DFT results

Compound & Space group & System & Functional & Remark & Electronic DOS in a window of about ±0.2 eV centered on the Fermi energy [states/eV per atom] \\
\hline
CuSn2 & Pnma & (001) surface, 11.7 Å film & HISS+SOC & doubtful & 0.406 \\
Sc2RhGa3 & P63/mmc & (10-10) surface, 9.1 Å film & HSE06 & - & 0.406 \\
V9Ir & C2/m & - & LDA & - & 1.169 \\
PdAu4Ag3 & - & (100)-oriented film, t_film ≈ 10 Å, surface ∥ parent {110}_tet, Li replacing the outermost Ag & optPBE-vdW & - & 0.288 \\
hcp Ba & P63/mmc & (10-10) surface, 15.0 Å film & HSE03 & - & 1.540 \\
TiSbTe & Immm & (001) surface, 12.9 Å film & r2SCAN+SOC & - & 0.620 \\
Pd6AlSn2(10-10) surface & P-62m, hexagonal & t_film = 6.1 Å & SG4 & - & 0.367 \\
YZnRhGe2(100) surface & I-4m2, tetragonal & t_film = 4.0 Å & HSE06 & - & 0.313 \\
La3Y2Au3 & Immm, orthorhombic & - & optPBE-vdW & - & 1.024 \\
Sr2Pt3Zn6 & - & (10-10)-oriented film, ~13 Å thick, indexed on the ordered crystal's axes & LDA & - & 0.414 \\
Ti5Zn2Al(100) surface & I4/mmm, tetragonal & t_film = 9.9 Å & r2SCAN+D3(BJ) & - & 1.112 \\
ScTi2N2 & Immm, orthorhombic & - & PBEsol & - & 0.535 \\